Computed values

| compound | space group | system | theory | remark | result |
|---|---|---|---|---|---|
| zinc-blende GaAs | F-43m | N on As's site next to a vacancy of Ga, charge -1, spin 1, about Cs symmetry, nucleus: Ga with 4 As at 2.44 to 2.47 Å, 2.44 Å from the atom with the most spin, mean of 2 alike | DD-PBE0 on HSE06 geometries | - | local spin population from Voronoi analysis 0.014 electrons |
| clean Ru(0001) | - | reaction Hf(NMe2)4 → C8H23HfN4* + H* (by C-H scission; Hf(NMe2)4 = tetrakis(dimethylamido)hafnium) at a full inhibitor layer of pyridine (bound by pyridine → pyridine*; 2.5 per nm²), surface cell area 1.57 nm² | optB88-vdW//r2SCAN+rVV10 | not checked against measurements; an unconfirmed saddle; the inhibitors move aside, over an unknown barrier | transition-state energy referenced to the reactants at infinite separation -0.07 eV; barrier height measured from the adsorbed state 0.98 eV; TS energy on the inhibited surface relative to that on the uninhibited surface, each at its best site 2.65 eV |
| gas-phase reaction NbCl5 → NbCl4 + Cl | - | - | CCSD(T)//PBE0-D3(BJ) | not checked against measurements | BDE at 298 K 274.9 kJ/mol |
| diamond cubic Si | Fd-3m | interstitial H next to interstitial O, charge 0, spin 1/2, about Cs symmetry, nucleus: O with 2 Si at 1.62 to 1.65 Å, part of the defect, 2.99 Å from the atom with the most spin | HSE06 | this charge is never the stable one; probably depends on the cell's size | ¹⁷O isotropic hyperfine coupling constant -8.95 MHz; ¹⁷O anisotropic hfi parameter (A∥ − a)/2 -0.10 MHz; ¹⁷O CQ -4.66 MHz; asymmetry parameter of the electric-field-gradient (EFG) tensor 0.60; local spin population from Voronoi analysis 0.014 electrons; PAW-sphere s spin population of the atom 0.001 electrons |
| Sr substituting for Hf at the 180° domain wall on (100) in ferroelectric orthorhombic (Pca2_1) Hf0.5Zr0.5O2 | - | with the tetragonal pattern reversed and the polar layers in register, cations ordered in planes that alternate along c, charge -2, defect at (0, 0, 0) of the non-polar parent's cell, one defect per 51 Å² of wall, wall moving with oxygen crossing the cation plane | LDA on r2SCAN+rVV10 geometries | not checked against measurements | energy barrier for moving the defect-free domain wall over the same wall area 0.138 eV |
| wurtzite ZnS with Mg on 8.33% of the cation sites | - | stress-free, one quasi-random Zn44Mg4S48 cell | r2SCAN+rVV10 | not checked against measurements | thickness coupling coefficient kt² 0.6 % |
| zinc-blende GeSi | #216 | H(i), ordered alloy, total magnetic moment 0 μB for q = +1 and 1 μB for q = 0, metastable configuration for q = 0 | r2SCAN + one-dimensional multiphonon theory with HSE06 coupling | one charge is never the lowest (negative U); from an extrapolated curve; other routes probably dominate; such values missed their lab check badly, and real capture can be far faster | electron capture cross section by direct multiphonon emission at 300 K for the defect in charge state +1 1.1e-14 cm² |
| gas-phase ion-pair formation e⁻ + VO(OMe)3 → VO(OMe)2⁻ + OCH3⁺ (rearranged) + e⁻ | - | - | r2SCAN-D4//ωB97X-D3(BJ) | not checked against measurements | reaction threshold energy from thermochemistry at 0 K 10.35 eV |
| solution-phase [Ir(NH3)(H2O)5]⁴⁺ in H2O | - | octahedral, spin multiplicity 2 | ωB97M-V/SMD//B3LYP-D4 with no outer waters | - | Ir charge in Knizia's intrinsic atomic orbital scheme 1.79 e; intrinsic atomic orbital charge on the ammonia ligand 0.45 e; average net charge per water ligand from IAO population analysis 0.35 e; most positive IAO partial charge among the hydrogen atoms 0.485 e; spin population at the Ir center 0.80 |
| amorphous HfO2 with 6.7 OH per nm² | - | reaction O-H* + Ru(tmm)(CO)3 → O-Ru(CO)3(tmm·H)* (Ru(tmm)(CO)3 = tricarbonyl(trimethylenemethane)ruthenium) at a full inhibitor layer of (dimethylamino)trimethylsilane (bound by SiMe3(NMe2) + H* → SiC3H9* + C2H7N; 2.5 per nm²), 1.19 nm² cell | HSE06-D3(BJ)//r2SCAN+rVV10 | not checked against measurements; one patch of a glass that a learned potential made | energy of the adsorbed products relative to the separated reactants 0.53 eV |
| Mo atom dissolved interstitially in amorphous Si2N2O | - | charge state +1, averaged over cells | r2SCAN | a learned potential made the glass; an electronic state is unsure | Bader charge on the molybdenum (Mo) atom at the migration transition state 0.90 e; saddle-point net spin moment for migration 3 μ_B; dNN(Mo) at the migration transition state 2.14 angstrom; glass strain energy at the top of the migration barrier 1.99 eV |
| bare W(110) | - | surface W atom (bonded to 10 W, and to F of the adsorbate; 0.1 Å above the adsorbate-free surface's top heavy atom; one of 2 alike) beside adsorbed atomic F, coverage 0.88 per nm² | RPBE ΔSCF on r2SCAN+rVV10 geometries | its lab check passed, but had no case like this | BE(W 4f7/2) relative to the Fermi edge with single-line experimental calibration 31.42 eV; W 4f7/2 binding energy shift relative to the substrate peak 0.03 eV |
| non-crystalline In–Ga–Zn oxide with [In]:[Ga]:[Zn] = 2:1:1 | - | O atom (bonded to 2 In and 1 Ga at 1.80 to 2.14 Å), sample 2, generated by quenching, no defect introduced | HSE06 on r2SCAN geometries | such values missed their lab check; a learned potential made the glass | ¹⁷O NMR quadrupolar coupling parameter C_Q 5.00 MHz |
| gas-phase dissociative ionization e⁻ + Mo(NCMe) → Mo⁺ + MeCN + 2 e⁻ | - | NCMe: acetonitrile | PBE0-D3(BJ)//ωB97X-D3(BJ) | not checked against measurements | reaction threshold energy from thermochemistry at 0 K 7.92 eV |
| MoCl on N-precovered Mo(110) (7.1 N/nm²) | - | supercell area of 1.12 nm² | r2SCAN+rVV10//rev-vdW-DF2 | the same calculation in rev-vdW-DF2 missed its lab check on clean surfaces | E_f [reference phases: Mo(s), HCl(g), H2(g)] -0.96 eV; shift in adsorption energy vs. the clean surface (positive if weaker) -0.15 eV |
| silicon-rich hydrogenated amorphous silicon nitride (SiN:H) with 13% H (modelled as Si52N56H16) | - | reaction Si-H + H2O → Si-OH + H2 of one molecule with one Si-H bond, lowest found in a search over such bonds | r2SCAN+rVV10 | this method missed its lab check on reaction energies; the glass is a bond-switching model | ΔE_rxn (vs. free molecule + empty glass, by-product removed to the gas phase, negative = favourable) -1.37 eV |